{"formula": "amorphous SiO2 surface bearing 4.1 OH groups per nm²", "case": "HfCl4 adsorbed on a full inhibitor layer of pivalic acid (bound by tBuCOOH + OH* → C5H9O2* + H2O; 2.8 per nm²), simulation cell cross-section 1.45 nm²", "xc": "r²SCAN+rVV10", "remark": "not checked against measurements; one patch of a glass that a learned potential made; the slab has a lower form", "molecular adsorption energy (negative if bound) [eV]": -1.11}